Calculated properties

| compound | symmetry | theory | result |
|---|---|---|---|
| AsBiNi | Pmn21 | r²SCAN | DOS at EF with SOC 0.48 per eV per atom |
| HfNiTi2 | P4/mmm | r²SCAN | DOS at EF with SOC 0.97 per eV per atom; spin-orbit-corrected cohesive energy E_coh 5.12 eV atom⁻¹ |
| Cu4MgSb2 | P42/mnm | r²SCAN | DOS at EF with SOC 0.20 per eV per atom |
| Ca2FeGa4Ir3 | P-4m2 | r²SCAN | DOS at EF with SOC 0.41 per eV per atom |
| AuBa2In4Pt | Amm2 | r²SCAN | DOS at EF with SOC 0.52 per eV per atom |
| AgTaZn2 | P4/mmm | r²SCAN | DOS at EF with SOC 0.31 per eV per atom |
| Mn4SnTe8 | R-3m | r2SCAN+rVV10 | DOS at EF with SOC 0.44 per eV per atom |
| GaPt2Zr | Fm-3m | r²SCAN | DOS at EF with SOC 0.54 per eV per atom |
| Sr2ZrPd3Sb4 | P-4m2 | r²SCAN | DOS at EF with SOC 0.41 per eV per atom |
| Ta4Ir5 | I4/mmm | r²SCAN | DOS at EF with SOC 0.61 per eV per atom; spin-orbit-corrected cohesive energy E_coh 7.54 eV atom⁻¹ |
| B3Ir | P63/mmc | r²SCAN | DOS at EF with SOC 0.41 per eV per atom; spin-orbit-corrected cohesive energy E_coh 6.26 eV atom⁻¹ |
| CoIr5 | P-62m | r²SCAN | DOS at EF with SOC 0.89 per eV per atom; spin-orbit-corrected cohesive energy E_coh 6.03 eV atom⁻¹ |
| NbW2Fe9 | R-3m | r²SCAN | DOS at EF with SOC 0.86 per eV per atom; spin-orbit-corrected cohesive energy E_coh 5.07 eV atom⁻¹ |
| ThRhAs | P63mc | r²SCAN | DOS at EF with SOC 0.17 per eV per atom |
| CoCrTe2 | P21/c | r2SCAN+rVV10 | DOS at EF with SOC 0.15 per eV per atom |
| Ir4PtV5 | P4/mmm | r²SCAN | DOS at EF with SOC 1.00 per eV per atom; spin-orbit-corrected cohesive energy E_coh 5.96 eV atom⁻¹ |